Simulation summary

With r2SCAN, we obtain for TaV3Ga2 in C2/m an optical reflectivity R at 450 nm of 53 %, an optical reflectivity R at 550 nm of 54 %, an optical reflectivity R at 633 nm of 54 % and an optical reflectivity R at 650 nm of 54 %. Calculations on La₃Ir₈Sn in R3m with r2SCAN yield an interband contribution to ε2 at 3 eV of 16 and an interband contribution to ε2 at 5 eV of 10. With r²SCAN+rVV10, we obtain for K₃AgTe₄ in Immm a spectral width of the hyperbolic regime of 2.37 eV and an average interband ε₂ between 800 and 2500 nm of 0.85. Calculations on ZnMnO(PO₄) in C2/c with r²SCAN+U shifted to the HSE06 gap yield an index of refraction along b at a wavelength of 589 nm of 1.83, an index of refraction at 589 nm approximately perpendicular to the bc-plane of 1.87 and a refractive index at 589 nm at 3° to the c axis of 2.03. With r2SCAN, we obtain for Hf₃Zr₂In₃ in Pmmm a nearest-neighbour bond length d(Hf–In) of 3.10 Å, a nearest-neighbour bond length d(Hf–Zr) of 3.10 Å and a minimum In–In interatomic distance of 3.10 Å. With r²SCAN+rVV10, we obtain for C₁₆H₁₁NO₃ in P1̄ an atomic volume of 9.6 Å^3/atom. With r2SCAN, we obtain for Rb2PbU3O12 in R-3m an in-plane (ab) hole effective mass of 6.1 m_e and a hole effective mass along the c axis of 1.1 m_e. With HSE06, we obtain for NaZnVCl₆ in P3̄1c a theoretical direct band gap of 2.83 eV.